DFT results

When MgCd2HgS4 (P3m1) is calculated with DFT (PBEsol), the elastic constant C13 is 44.06 GPa, the elastic constant C33 is 91.97 GPa, the elastic constant C44 is 14.64 GPa, the Poisson's ratio (Hill average) is 0.372, the longitudinal speed of sound in a polycrystal is 4.101 km/s and the transverse speed of sound in a polycrystal is 1.853 km/s.
We ran DFT (PBEsol) on Sc2SbS (#166) and found that its elastic constant C13 is 68.87 GPa, its elastic constant C33 is 143.2 GPa, its elastic constant C44 is 72.78 GPa, its Poisson's ratio (Hill average) is 0.258, its longitudinal speed of sound in a polycrystal is 5.595 km/s and its transverse speed of sound in a polycrystal is 3.195 km/s.
We ran r2SCAN meta-GGA on BaTaNO2 (#123) and found that its elastic constant C13 is 104.3 GPa, its elastic constant C33 is 448.1 GPa, its elastic constant C44 is 131.4 GPa, its Poisson's ratio (Hill average) is 0.227, its longitudinal speed of sound in a polycrystal is 6.654 km/s and its transverse speed of sound in a polycrystal is 3.955 km/s.
We ran DFT (PBEsol) on In2BAl2P5 (I-4m2) and found that its elastic constant C13 is 65.87 GPa, its elastic constant C33 is 142.6 GPa, its elastic constant C44 is 53.41 GPa, its Poisson's ratio (Hill average) is 0.288, its Vickers hardness (empirical estimate) is 6.418 GPa and its longitudinal speed of sound in a polycrystal is 6.221 km/s.
We ran r2SCAN meta-GGA on TiPdS2 (P-6m2) and found that its elastic constant C13 is 61.55 GPa, its elastic constant C33 is 387.8 GPa, its elastic constant C44 is 14.42 GPa, its Poisson's ratio (Hill average) is 0.343, its longitudinal speed of sound in a polycrystal is 5.303 km/s and its transverse speed of sound in a polycrystal is 2.590 km/s.
We ran DFT (PBEsol) on Al2Se3 (#109) and found that its elastic constant C13 is 9.99 GPa, its elastic constant C33 is 41.82 GPa, its elastic constant C44 is 17.63 GPa, its Poisson's ratio (Hill average) is 0.256, its longitudinal speed of sound in a polycrystal is 3.595 km/s and its transverse speed of sound in a polycrystal is 2.060 km/s.
We ran r2SCAN meta-GGA on Pt2PdCo3 (#156) and found that its elastic constant C13 is 134.8 GPa, its elastic constant C33 is 347.3 GPa, its elastic constant C44 is 57.59 GPa, its largest spin moment on one atom is 2.166 μB, its Poisson's ratio (Hill average) is 0.326 and its longitudinal speed of sound in a polycrystal is 4.819 km/s.
We ran HSE06 hybrid DFT on Fe2WCSn (P4/mmm) and found that its elastic constant C13 is 41.24 GPa, its elastic constant C33 is 437.7 GPa, its elastic constant C44 is 83.93 GPa, its largest spin moment on one atom is 2.601 μB, its Poisson's ratio (Hill average) is 0.230 and its longitudinal speed of sound in a polycrystal is 5.286 km/s.
We ran DFT (PBEsol) on CsRbPdSi2 (#156) and found that its elastic constant C13 is 2.62 GPa, its elastic constant C33 is 159.7 GPa, its elastic constant C44 is 1.24 GPa and its Poisson's ratio (Hill average) is 0.321.
When MgCo2Pb (#123) (with the lattice vectors of MgCo2Sn) is calculated with DFT (PBEsol), the elastic constant C13 is 148.4 GPa, the elastic constant C33 is 230.8 GPa, the elastic constant C44 is 100.0 GPa, the largest spin moment on one atom is 0.000 μB, the Poisson's ratio (Hill average) is 0.305 and the longitudinal speed of sound in a polycrystal is 5.024 km/s.
When Ca2InSbO6 (#146) is calculated with DFT (PBEsol), the elastic constant C13 is 92.30 GPa, the elastic constant C33 is 169.9 GPa, the elastic constant C44 is 64.14 GPa, the Poisson's ratio (Hill average) is 0.305, the longitudinal speed of sound in a polycrystal is 6.491 km/s and the transverse speed of sound in a polycrystal is 3.438 km/s.
When HgCoS2 (R-3m) is calculated with r2SCAN meta-GGA, the elastic constant C13 is 38.46 GPa, the elastic constant C33 is 97.74 GPa, the elastic constant C44 is 8.69 GPa, the Poisson's ratio (Hill average) is 0.363, the longitudinal speed of sound in a polycrystal is 3.634 km/s and the transverse speed of sound in a polycrystal is 1.684 km/s.
We ran DFT (PBEsol) on In4MnPd5 (#123) (remark: not the ground state) and found that its elastic constant C13 is 132.4 GPa, its elastic constant C33 is 159.6 GPa, its elastic constant C44 is 65.74 GPa, its largest spin moment on one atom is 3.900 μB, its Poisson's ratio (Hill average) is 0.385 and its longitudinal speed of sound in a polycrystal is 4.241 km/s.
When NaZnP (#187) is calculated with r2SCAN meta-GGA, the elastic constant C13 is 3.90 GPa, the elastic constant C33 is 56.46 GPa, the elastic constant C44 is 7.15 GPa and the Poisson's ratio (Hill average) is 0.279.
When IrPd2 (#139) (with the lattice vectors of CoPd2) is calculated with DFT (PBEsol), the elastic constant C13 is 323.6 GPa, the elastic constant C33 is 482.1 GPa, the elastic constant C44 is 188.5 GPa, the Poisson's ratio (Hill average) is 0.339, the longitudinal speed of sound in a polycrystal is 5.760 km/s and the transverse speed of sound in a polycrystal is 2.842 km/s.
When Mg3Cd2BeSe6 (#156) is calculated with SG4, the elastic constant C13 is 39.67 GPa, the elastic constant C33 is 91.10 GPa, the elastic constant C44 is 12.36 GPa, the Poisson's ratio (Hill average) is 0.376, the longitudinal speed of sound in a polycrystal is 4.049 km/s and the transverse speed of sound in a polycrystal is 1.803 km/s.